## cubic Zr4Tc3Pt in Im-3m, no. 229
linear response in r²SCAN results
electron-phonon coupling constant λ (r2SCAN): 0.23

## orthorhombic Li2GeS3 in Cmc2_1, no. 36
time-dependent LDA results
main peak position of the TDDFT energy-loss function: 17.8 eV

## tetragonal ordered Ba0.25Sr0.75TiO3 in P4/mmm, no. 123
r2SCAN meta-GGA results
atomic volume: 12 Å3/atom

## Zr3Ti3MoSb2 in P-62m
r2SCAN meta-GGA results
heat of formation: -0.5 eV atom⁻¹

## hexagonal FeInO3 in P63/mmc
derived from harmonic phonons (r²SCAN+U, with PBE+U's Born charges) results
CV/V (r2SCAN+U, harmonic, T = 298 K): 2.73 MJ/(m³·K)

## hexagonal HfTaAlC in P-6m2, no. 187
DFT (PBEsol) results
resistivity anisotropy ρ_max/ρ_min: 1.39
electron-phonon resistivity at 300 K along the direction of highest conductivity: 23.37 micro-ohm cm
resistivity of a square wire of width 8 nm at 300 K: 40.9 micro-ohm cm
τ_Drude(300 K): 15.8 fs
unscreened plasma energy ħω_p calculated with the PBEsol functional: 3.46 eV
phonon-limited electrical resistivity at 77 K from the Ziman formula: 3.27 micro-ohm cm

## CsCaAlTe3 in Cmcm
r²SCAN+rVV10 results
calculated density: 4.32 g/cm^3
formation energy with respect to competing phases: 27 meV per atom
cohesive energy: 3.66 eV atom⁻¹

## triclinic Na4WO5 in P-1, no. 2
r²SCAN+U results
atomic volume: 12 Å3/atom

## orthorhombic KAg2Sb in Cmcm, no. 63
DFT (PBEsol) results
calculated density: 5.96 g/cm^3
Fermi-level density of states: 0.31 per eV per atom

## orthorhombic LiNO2 in Imm2, no. 44
r2SCAN meta-GGA results
magnetic moment: 0.0 μ_B/atom

## trigonal PbSnTe4 in P3m1, no. 156, compare: mixture
DFT-LDA results
V_LDA: 30.47 Å3/atom
LDA formation energy: -0.108 eV atom⁻¹

## hexagonal RbAu3 in P-62m, no. 189
r²SCAN, for the best-conducting or the mean polarisation results
lowest plasmon resonance energy (max-conductivity or avg. polarization): 4.83 eV